HSE06 predicts that Nb$_{4}$IrPd$_{3}$Si$_{4}$ (Pm) has a N(E) within ~0.4 eV of E$_{F}$ of 0.370 states/eV per atom.